Simulation summary

We ran PBEsol on the (110) face of anatase TiO2 in No. 141 (6.7 Å slab) and found that its specific surface energy is 1.38 J m-2. In experiments on TiO2 (anatase, I41/amd), the mean surface energy is 0.74 J/m² (anhydrous surface).

We ran r²SCAN on the (11-20) face of In3NAsSb in No. 156 (8.3 Å slab) (remark: doubtful: it includes the strain energy of another functional's geometry) and found that its specific surface energy is 0.22 J m-2.

When the (100) face of HfGeO4 in No. 65 (13.2 Å slab) is calculated with r²SCAN, the specific surface energy is 1.08 J m-2.

We ran PET-OMAD-S (machine-learned potential) on the (100) surface of TaMo in Cmmm (8.1 Å film) and found that its specific surface energy is 3.35 J m-2.

We ran PET-OMat-S (machine-learned potential) on the (001) surface of Ni3Sn4 in C2/m (10.0 Å film) and found that its specific surface energy is 0.84 J m-2.

We ran PBEsol on the (100) face of NiCu6 in No. 12 (12.4 Å slab) and found that its specific surface energy is 1.83 J m-2.

We ran PET-MAD-S 1.6 (machine-learned potential) on the (11-20) face of ordered AlP0.5As0.25Sb0.25 in No. 160 (8.1 Å slab) and found that its specific surface energy is 0.74 J m-2.

When the (100) face of MoPtNi in No. 44 (4.0 Å slab) is calculated with PBE (remark: doubtful: it includes the strain energy of another functional's geometry), the specific surface energy is 2.56 J m-2.

We ran PBEsol on the (11-20) face of wurtzite InSb in No. 186 (6.9 Å slab) and found that its specific surface energy is 0.41 J m-2.

When the (11-20) face of HfTaSi2 in No. 166 (3.7 Å slab) is calculated with PET-OMat-S (machine-learned potential), the specific surface energy is 1.72 J m-2.

We ran PBEsol on the (001) face of rock-salt ZrN in No. 225 (9.1 Å slab) and found that its specific surface energy is 1.68 J m-2.

When the (110) face of antifluorite Li2S in No. 225 (6.1 Å slab) is calculated with r²SCAN, the specific surface energy is 0.60 J m-2.

We ran RPBE on the (110) surface of AlSb in F-43m (17.6 Å film) and found that its specific surface energy is 0.47 J m-2.

We ran PW91 on the (110) face of TaWMo2 in No. 225 (4.5 Å slab) (remark: doubtful: it includes the strain energy of another functional's geometry) and found that its specific surface energy is 2.86 J m-2.

We ran PBEsol on the (001) face of MoFe2B4 in No. 71 (6.2 Å slab) and found that its specific surface energy is 2.80 J m-2.

We ran PBE on the (010) face of HfTi2Si3C6 in No. 8 (4.8 Å slab) and found that its specific surface energy is 1.98 J m-2.

We ran r²SCAN+SOC on the (10-10) face of Hf2ZrC3 in No. 164 (5.7 Å slab) (remark: doubtful: it includes the strain energy of another functional's geometry) and found that its specific surface energy is 4.14 J m-2.

We ran LDA on the (311) surface of CaF2 in Fm-3m (9.7 Å film) and found that its specific surface energy is 1.19 J m-2. Experiment gives CaF2 (Fm-3m) a surface energy of 0.45 J/m² (experimental).

We ran PBE on the (010) face of ordered Hf0.5Zr0.5Si in No. 26 (15.9 Å slab) and found that its specific surface energy is 2.27 J m-2.

We ran PBE+rVV10L on the (100) face of tetragonal HfO2 (9.0 Å slab) (remark: doubtful: it includes the strain energy of another functional's geometry) and found that its specific surface energy is 1.74 J m-2.

When the (11-20) face of ordered In0.5Ga0.5N in No. 156 (5.0 Å slab) is calculated with r²SCAN+D4 (remark: doubtful: it includes the strain energy of another functional's geometry), the specific surface energy is 1.76 J m-2.

When the (110) face of B1 TiC (9.2 Å slab) is calculated with MEAM (force field), the specific surface energy is 3.57 J m-2. When TiC (Fm-3m) is measured, the mean surface energy is 1.19 J/m² (face).

We ran PBEsol on the (100) face of ordered In0.4Al0.6P in No. 44 (4.0 Å slab) and found that its specific surface energy is 0.70 J m-2.

We ran PET-MAD-S 1.6 (machine-learned potential) on the (100) face of YSc2InN4 in No. 139 (11.6 Å slab) and found that its specific surface energy is 1.13 J m-2.